Computed values

* reaction 1/2 [RuF5]2(g) + 5/2 N2H4(g) → Ru(s) + 5/2 NHNH(g) + 5 HF(g): r²SCAN+rVV10//rev-vdW-DF2 (remark: this method missed its lab check, putting depositions too far uphill) reaction free energy with each gas at 1 bar (200 °C) -2.61 eV, reaction free energy with each gas at 1 bar (300 °C) -3.25 eV, reaction free energy with each gas at 1 bar (400 °C) -3.88 eV
* the reaction 1/2 [RhCl(CO)2]2(g) + 1/2 H2(g) → Rh(s) + 2 CO(g) + HCl(g): RPBE//rev-vdW-DF2 (remark: this method missed its lab check, putting depositions too far uphill) reaction free energy with each gas at 1 bar (200 °C) 0.24 eV, reaction free energy with each gas at 1 bar (300 °C) -0.04 eV, reaction free energy with each gas at 1 bar (400 °C) -0.32 eV